First-principles data

Compound & Case & Theory & Closest H···O hydrogen-bonding contact, surface O-H as donor [angstrom] & Largest Δr(C–O) upon adsorption [angstrom] \\
\hline
Me2O adsorbed on α-cristobalite SiO2(101) with 4.9 single silanols per nm² & molecularly adsorbed at 0.61 per nm² & r2SCAN+rVV10 & 1.68 & 0.020 \\